DFT results

HSE06 hybrid DFT gives a (100)-oriented surface of tetragonal NiTiSrAs2 (I-4m2) (t_film = 3.9 Å) a calculated minimum direct energy gap of 1.334 eV. HSEsol gives the (101) surface of Ra2TeF2 (I4/mmm) (8.5 Å film) a calculated minimum direct energy gap of 2.062 eV. Experimentally, bulk Al2O3 (α, R-3c) has a band gap of 8.8 eV (direct). sX-LDA predicts that the (10-10) surface of Al2O3 (P63/mmc) (5.2 Å film) has a calculated minimum direct energy gap of 4.520 eV. GW (G₀W₀@PBE) gives a (010)-oriented surface of orthorhombic CoPTe (Pca2_1) (t_film = 17.4 Å) a calculated minimum direct energy gap of 0.899 eV. r2SCAN meta-GGA gives the (100) surface of LaS2 (Pnma) (12.1 Å film) a calculated minimum direct energy gap of 1.370 eV. HSE06+D3(BJ) predicts that a 2D slab of monoclinic Ga2In2Se5Te (Cm) (2 monolayers) has a calculated minimum direct energy gap of 0.300 eV. r2SCAN+D4+SOC predicts that a (11-20)-oriented surface of hexagonal SrLiP (P-6m2) (t_film = 6.4 Å) has a calculated minimum direct energy gap of 0.463 eV. DFT (PBEsol) predicts that a (010)-oriented film of CdMgS2 (t ≈ 13 Å, outermost Mg atoms replaced with Zn) has a calculated minimum direct energy gap of 0.210 eV.